Computed values

Formula & System & Theory & Remark & Result \\
\hline
grain boundary diffusion of Ti in bcc W along the Σ3(112)[1-10] symmetric tilt boundary & - & DFT-PBEsol & the same calculation in r2SCAN missed its lab check & activation energy Q for diffusion parallel to [1-10], incl. any defect formation 4.77 eV; activation energy Q for diffusion parallel to [11-1], incl. any defect formation 4.68 eV; minimum activation energy over directions, referenced to bulk diffusion -0.61 eV; activation energy in the easiest direction minus the bulk value, plus the segregation energy -0.47 eV \\
oxygen impurity diffusion along the Σ7 [-111](321) STGB of FCC gold & - & DFT-PBEsol & the same calculation in r2SCAN missed its lab check & activation energy Q for diffusion parallel to [-111], incl. any defect formation 0.22 eV; activation energy Q for diffusion parallel to [1-45], incl. any defect formation 0.53 eV; minimum activation energy over directions, referenced to bulk diffusion -0.41 eV; activation energy in the easiest direction minus the bulk value, plus the segregation energy -1.00 eV \\
diffusion of O in bulk bcc Nb & - & DFT (r2SCAN) & this method missed its lab check & activation energy for diffusion (including any defect formation energy) 1.10 eV \\
Si self-diffusion along the Σ11 (113)[1-10] symmetric tilt grain boundary in diamond-cubic Si & charge 0 & DFT-PBEsol & not checked against measurements & activation energy Q for diffusion parallel to [1-10], incl. any defect formation 2.28 eV; activation energy Q for diffusion parallel to [33-2], incl. any defect formation 2.44 eV \\
Au diffusion in bulk Cu & - & RPBE & the same calculation in r2SCAN missed its lab check & activation energy for diffusion (including any defect formation energy) 1.57 eV \\
W diffusion along the coincidence interface of Ru(0001) with Ta-terminated WC-type TaN(0001) & matched at 16:13 surface cells, rotated by 13.9°, TaN strained by 2.2% and 2.2% & RPBE & the same calculation in r2SCAN missed its lab check; an idealized interface; metastable, as the host can rebuild around the defect & activation energy Q for diffusion parallel to [2-1-10], incl. any defect formation 3.97 eV; activation energy Q for diffusion parallel to [01-10], incl. any defect formation 3.97 eV; minimum activation energy over directions, referenced to bulk diffusion -0.94 eV; activation energy in the easiest direction minus the bulk value, plus the segregation energy -1.06 eV \\
W diffusion along the Σ5 (210)[001] symmetric tilt grain boundary in fcc Ir & - & DFT (r2SCAN) & this method missed its lab check & activation energy Q for diffusion parallel to [001], incl. any defect formation 3.00 eV; activation energy Q for diffusion parallel to [1-20], incl. any defect formation 3.20 eV; minimum activation energy over directions, referenced to bulk diffusion -1.86 eV; activation energy in the easiest direction minus the bulk value, plus the segregation energy -1.97 eV \\
P diffusion along the coincident-site Cu(111)/Si$_{3}$N$_{4}$(0001) heterointerface (β-Si$_{3}$N$_{4}$) & matched at 9:1 surface cells, rotated by 0°, Si3N4 strained by -0.3% and -0.3% & DFT-PBEsol & the same calculation in r2SCAN missed its lab check; an idealized interface & activation energy Q for diffusion parallel to [-101], incl. any defect formation 1.70 eV; activation energy Q for diffusion parallel to [1-21], incl. any defect formation 1.70 eV \\
Mg migration in bulk Al & - & DFT-PBEsol & the same calculation in r2SCAN missed its lab check & activation energy for diffusion (including any defect formation energy) 1.33 eV \\
tungsten diffusion along the Σ=13 (510)[001] symmetric tilt boundary of body-centred cubic Mo & - & RPBE & the same calculation in r2SCAN missed its lab check & activation energy Q for diffusion parallel to [001], incl. any defect formation 2.44 eV; activation energy Q for diffusion parallel to [1-50], incl. any defect formation 3.96 eV \\
Mn diffusion along the symmetric tilt grain boundary of hcp Ru with boundary plane (10-11) and tilt axis [1-210] & - & RPBE & the same calculation in r2SCAN missed its lab check & activation energy Q for diffusion parallel to [1-210], incl. any defect formation 3.71 eV; activation energy Q for diffusion parallel to [10-1-2], incl. any defect formation 4.22 eV; minimum activation energy over directions, referenced to bulk diffusion -0.92 eV; activation energy in the easiest direction minus the bulk value, plus the segregation energy -1.17 eV \\
Ir self-diffusion along the coincidence interface of Ir(111) with β-Si3N4(0001) & matched at 25:3 surface cells, rotated by 30°, Si3N4 strained by 3.2% and 3.2% & RPBE & the same calculation in r2SCAN missed its lab check; an idealized interface & activation energy Q for diffusion parallel to [-101], incl. any defect formation 2.46 eV; activation energy Q for diffusion parallel to [1-21], incl. any defect formation 2.46 eV; minimum activation energy over directions, referenced to bulk diffusion -1.61 eV \\